Simulation summary

Calculations on an O atom (bonded to 2 In and 2 Ga; 3.19 Å from the defect) at an O vacancy (charge +2; the missing O was bonded to 2 In and 1 Ga; nearest metals Ga at 2.2 Å, In at 2.5 Å, Ga at 2.5 Å, In at 2.9 Å and In at 3.5 Å) in amorphous In-Ga oxide (In:Ga = 1:2) with LAK on r2SCAN geometries (remark: such values missed their lab check; a learned potential made the glass) yield a ¹⁷O quadrupolar coupling constant C_Q of -2.78 MHz.
Calculations on an O atom (bonded to 4 In; to 3 In without the defect; 2.86 Å from the defect) at interstitial H (charge -1; as H on metal; nearest metals In at 1.8 Å, In at 2.3 Å, In at 2.4 Å, In at 3.6 Å and In at 3.7 Å) in a-In-Zn-O (cation ratio In:Zn = 5:1) with r²SCAN (remark: such values missed their lab check; a learned potential made the glass; usually not the lowest form at this charge; includes a lasting rearrangement of the glass) yield a ¹⁷O quadrupolar coupling constant C_Q of 2.48 MHz and an electric field gradient asymmetry parameter of 0.67.
Calculations on an O atom (bonded to 2 In and 2 Zn; 3.97 Å from the defect) at an O vacancy holding one H (charge +1; as H on metal; the missing O was bonded to 3 In and 1 Zn; nearest metals Zn at 1.8 Å, In at 2.2 Å, In at 2.3 Å, In at 2.8 Å and In at 2.9 Å) in amorphous In-Zn oxide (In:Zn = 1:1) with LAK on r2SCAN geometries (remark: such values missed their lab check; a learned potential made the glass) yield a ¹⁷O quadrupolar coupling constant C_Q of 2.59 MHz.
With r²SCAN, we obtain for an O atom (bonded to 1 In and 2 Ga; 3.92 Å from the defect) at an O vacancy holding one H (charge -1; as H on metal; the missing O was bonded to 1 In and 2 Ga; nearest metals Ga at 1.3 Å, Ga at 1.8 Å, In at 2.4 Å, Ga at 3.1 Å and Ga at 3.6 Å) in a-In-Ga-O (cation ratio In:Ga = 1:5) (remark: such values missed their lab check; a learned potential made the glass; the structure isn't a minimum in HSE06; it may ionize in a larger cell; metals trap two of the electrons, and in HSE06 such forms are almost never as stable as charge +1) a ¹⁷O quadrupolar coupling constant C_Q of 5.21 MHz and an electric field gradient asymmetry parameter of 0.40.
Calculations on an O atom (bonded to 2 In and 2 Zn; 2.73 Å from the defect) at an O vacancy holding one H (charge -1; as H on metal; the missing O was bonded to 1 In, 1 Ga and 1 Zn; nearest metals Ga at 1.5 Å, Zn at 1.7 Å, In at 2.3 Å, Zn at 3.0 Å and Zn at 3.3 Å) in amorphous InGaZnO4 of low density (5.24 g/cm³) with LAK on r2SCAN geometries (remark: such values missed their lab check; a learned potential made the glass; it may ionize in a larger cell; metals trap two of the electrons, and in HSE06 such forms are almost never as stable as charge +1; the sign means little, as η is near 1) yield a ¹⁷O quadrupolar coupling constant C_Q of -1.89 MHz.
With LAK on r2SCAN geometries, we obtain for an O atom (neighbours Ga at 1.83 Å (which has 4 O), Zn at 1.87 Å (3 O), Ga at 1.87 Å (5 O); 2.49 Å from the defect) at interstitial H (charge -1; as H on metal; nearest metals Ga at 1.6 Å, Zn at 1.9 Å, Ga at 3.0 Å, Ga at 3.3 Å and Ga at 3.6 Å) in a-Ga-Zn-O (cation ratio Ga:Zn = 2:1) (remark: such values missed their lab check; a learned potential made the glass; usually not the lowest form at this charge; includes a lasting rearrangement of the glass) a ¹⁷O quadrupolar coupling constant C_Q of 3.84 MHz and an electric field gradient asymmetry parameter of 0.32.
With HSE06 on r2SCAN geometries, we obtain for an O atom (bonded to 3 Zn; 2.77 Å from the defect) at interstitial H (charge +1; as a hydroxyl; nearest metals Ga at 2.5 Å, Zn at 2.6 Å, Zn at 2.9 Å, Zn at 2.9 Å and Zn at 3.0 Å) in a-Ga-Zn-O (cation ratio Ga:Zn = 1:5) (remark: such values missed their lab check; a learned potential made the glass) a ¹⁷O quadrupolar coupling constant C_Q of 4.84 MHz.
Calculations on an O atom (bonded to 1 In, 1 Ga and 1 Zn at 1.82 to 2.14 Å) (the higher in coupling of 2 such) in a-In–Ga–Zn–O with cation ratio In:Ga:Zn = 3:2:1 (defect-free, quenched sample 6) with r2SCAN with semicore states (remark: such values missed their lab check; a learned potential made the glass; the sign means little, as η is near 1) yield a ¹⁷O quadrupolar coupling constant C_Q of 4.60 MHz.
With HSE06 on r2SCAN geometries, we obtain for an O atom (bonded to 1 In and 2 Zn; to 1 In and 3 Zn without the defect; 3.17 Å from the defect) at interstitial H (charge -1; as H on metal; nearest metals Zn at 1.7 Å, Zn at 1.7 Å, Zn at 1.9 Å, Zn at 3.1 Å and Zn at 3.2 Å) in a-In-Zn-O (cation ratio In:Zn = 1:5) (remark: such values missed their lab check; a learned potential made the glass; usually not the lowest form at this charge) a ¹⁷O quadrupolar coupling constant C_Q of 1.58 MHz.
Calculations on an O atom (bonded to 2 In and 2 Zn at 1.97 to 2.30 Å) in amorphous In-Ga-Zn oxide (In:Ga:Zn = 2:1:2) (defect-free, quenched sample 5) with LAK on r2SCAN geometries (remark: such values missed their lab check; a learned potential made the glass) yield a ¹⁷O quadrupolar coupling constant C_Q of -1.33 MHz.
With HSE06 on r2SCAN geometries, we obtain for an O atom (bonded to 4 In; 3.61 Å from the defect) at an O vacancy holding one H (charge +1; as H on metal; the missing O was bonded to 3 In and 1 Zn; nearest metals In at 2.3 Å, In at 2.4 Å, In at 2.4 Å, Zn at 2.7 Å and In at 2.9 Å) in amorphous In-Zn oxide (In:Zn = 2:1) (remark: such values missed their lab check; a learned potential made the glass; the structure isn't a minimum in HSE06; includes a lasting rearrangement of the glass) a ¹⁷O quadrupolar coupling constant C_Q of 1.97 MHz.
Calculations on an O atom (bonded to 2 Ga and 2 Zn; 3.69 Å from the defect) at interstitial H (charge +1; as a hydroxyl; nearest metals Zn at 2.3 Å, Zn at 2.5 Å, Ga at 2.6 Å, Zn at 2.8 Å and Zn at 2.9 Å) in amorphous Ga-Zn oxide (Ga:Zn = 1:2) with HSE06 on r2SCAN geometries (remark: such values missed their lab check; a learned potential made the glass) yield a ¹⁷O quadrupolar coupling constant C_Q of 1.45 MHz.
Calculations on an O atom (bonded to 1 In and 2 Ga; 2.70 Å from the defect) at an O vacancy holding two H (charge +2; as one H on metal and a hydroxyl; the missing O was bonded to 2 Ga and 1 Zn; nearest metals Ga at 1.6 Å, Zn at 2.7 Å, Ga at 2.8 Å, Ga at 2.8 Å and Ga at 3.1 Å) in a-In–Ga–Zn–O with cation ratio In:Ga:Zn = 1:2:1 with HSE06 on r2SCAN geometries (remark: such values missed their lab check; a learned potential made the glass) yield a ¹⁷O quadrupolar coupling constant C_Q of 5.62 MHz.
With HSE06 on r2SCAN geometries, we obtain for an O atom (bonded to 3 Ga and 1 Zn; to 2 Ga and 1 Zn without the defect; 2.89 Å from the defect) at interstitial H (charge -1; as a hydroxyl; nearest metals Zn at 2.2 Å, Ga at 2.6 Å, Ga at 2.7 Å, Ga at 2.8 Å and Ga at 2.9 Å) in a-Ga-Zn-O (cation ratio Ga:Zn = 5:1) (remark: such values missed their lab check; a learned potential made the glass; metals trap two of the electrons; includes a lasting rearrangement of the glass) a ¹⁷O quadrupolar coupling constant C_Q of -2.99 MHz.
Calculations on an O atom (bonded to 2 Ga and 1 Zn; 2.81 Å from the defect) at an O vacancy with one H 3.1 Å away (charge -1; as H on metal; the missing O was bonded to 3 Ga; the metals nearest to the vacant site are Ga at 1.6 Å, Ga at 2.3 Å, Ga at 2.6 Å, Ga at 3.0 Å and Zn at 3.2 Å) in a-In–Ga–Zn–O with cation ratio In:Ga:Zn = 1:4:1 with HSE06 on r2SCAN geometries (remark: such values missed their lab check; a learned potential made the glass; it may ionize in a larger cell; metals trap two of the electrons, and in HSE06 such forms are almost never as stable as charge +1; includes a lasting rearrangement of the glass) yield a ¹⁷O quadrupolar coupling constant C_Q of 5.81 MHz.
Calculations on an O atom (of a hydroxyl; neighbours In at 2.20 Å (which has 6 O), In at 2.20 Å (5 O), In at 2.48 Å (4 O); H at 0.967 Å; 0.97 Å from the defect) at interstitial H (charge -1; as a hydroxyl; nearest metals In at 2.5 Å, In at 2.5 Å, Zn at 2.9 Å, In at 2.9 Å and Zn at 3.0 Å) in a-In–Ga–Zn–O with cation ratio In:Ga:Zn = 2:1:3 with HSE06 on r2SCAN geometries (remark: such values missed their lab check; a learned potential made the glass; metals trap two of the electrons, and in HSE06 such forms are almost never as stable as charge +1; includes a lasting rearrangement of the glass) yield a ¹⁷O quadrupolar coupling constant C_Q of -6.98 MHz and an electric field gradient asymmetry parameter of 0.60.
Calculations on an O atom (bonded to 3 Ga; 2.66 Å from the defect) at interstitial H (charge -1; as a hydroxyl; nearest metals Ga at 2.4 Å, Ga at 2.5 Å, Ga at 2.6 Å, Ga at 2.6 Å and Ga at 2.9 Å) in a-Ga<sub>2</sub>O<sub>3</sub> with LAK on r2SCAN geometries (remark: such values missed their lab check; a learned potential made the glass; metals trap two of the electrons; includes a lasting rearrangement of the glass) yield a ¹⁷O quadrupolar coupling constant C_Q of 5.73 MHz.
With HSE06 on r2SCAN geometries, we obtain for an O atom (bonded to 4 Zn; 3.72 Å from the defect) at an O vacancy (charge +2; the missing O was bonded to 2 Ga and 1 Zn; nearest metals Zn at 2.6 Å, Ga at 2.9 Å, Ga at 3.0 Å, Zn at 3.1 Å and Zn at 3.2 Å) in a-In–Ga–Zn–O with cation ratio In:Ga:Zn = 1:1:2 (remark: such values missed their lab check; a learned potential made the glass; includes a lasting rearrangement of the glass) a ¹⁷O quadrupolar coupling constant C_Q of -2.70 MHz.
Calculations on an O atom (bonded to 2 In and 2 Zn at 1.89 to 2.15 Å) in amorphous In-Zn oxide (In:Zn = 1:2) (defect-free, quenched sample 7) with LAK on r2SCAN geometries (remark: such values missed their lab check; a learned potential made the glass) yield a ¹⁷O quadrupolar coupling constant C_Q of -1.66 MHz.
With LAK on r2SCAN geometries, we obtain for an O atom (bonded to 3 Ga; 2.45 Å from the defect) at an O vacancy with one H 2.1 Å away (charge -1; as H on metal; the missing O was bonded to 1 In and 2 Ga; the metals nearest to the vacant site are Ga at 1.4 Å, In at 1.7 Å, Ga at 2.5 Å, Ga at 3.4 Å and Ga at 3.4 Å) in a-In-Ga-O (cation ratio In:Ga = 1:1) (remark: such values missed their lab check; a learned potential made the glass; the structure isn't a minimum in HSE06; metals trap two of the electrons, and in HSE06 such forms are almost never as stable as charge +1) a ¹⁷O quadrupolar coupling constant C_Q of 4.98 MHz.
With LAK on r2SCAN geometries, we obtain for an O atom (bonded to 2 Ga and 1 Zn; to 2 Ga and 2 Zn without the defect; 3.75 Å from the defect) at an O vacancy (charge +2; the missing O was bonded to 1 Ga and 3 Zn; nearest metals Zn at 2.2 Å, Ga at 2.3 Å, Zn at 2.5 Å, Zn at 2.6 Å and Ga at 3.1 Å) in amorphous In-Ga-Zn oxide (In:Ga:Zn = 1:3:6) (remark: such values missed their lab check; a learned potential made the glass; includes a lasting rearrangement of the glass) a ¹⁷O quadrupolar coupling constant C_Q of 3.82 MHz.
Calculations on an O atom (bonded to 3 In; 1.93 Å from the defect) at interstitial H (charge -1; as a hydroxyl; nearest metals In at 2.4 Å, Ga at 2.6 Å, In at 2.6 Å, In at 2.7 Å and In at 2.8 Å) in a-In-Ga-O (cation ratio In:Ga = 3:1) with LAK on r2SCAN geometries (remark: such values missed their lab check; a learned potential made the glass; it may ionize in a larger cell; metals trap two of the electrons, and in HSE06 such forms are almost never as stable as charge +1) yield a ¹⁷O quadrupolar coupling constant C_Q of 4.35 MHz.
Calculations on an O atom (bonded to 5 Zn; 2.97 Å from the defect) at an O vacancy (charge +2; the missing O was bonded to 1 In and 2 Zn; nearest metals Zn at 2.2 Å, In at 2.2 Å, Zn at 2.2 Å, Zn at 2.5 Å and Zn at 2.8 Å) in amorphous In-Zn oxide (In:Zn = 1:3) with LAK on r2SCAN geometries (remark: such values missed their lab check; a learned potential made the glass) yield a ¹⁷O quadrupolar coupling constant C_Q of -1.76 MHz.
Calculations on an O atom (bonded to 2 Ga and 1 Zn; 3.61 Å from the defect) at an O vacancy holding two H (charge +2; as one H on metal and a hydroxyl; the missing O was bonded to 2 In and 2 Ga; nearest metals Ga at 1.9 Å, Ga at 2.4 Å, In at 2.5 Å, In at 3.0 Å and In at 3.4 Å) in a-In–Ga–Zn–O with cation ratio In:Ga:Zn = 2:3:1 with r²SCAN (remark: such values missed their lab check; a learned potential made the glass) yield a ¹⁷O quadrupolar coupling constant C_Q of 4.45 MHz and an electric field gradient asymmetry parameter of 0.38.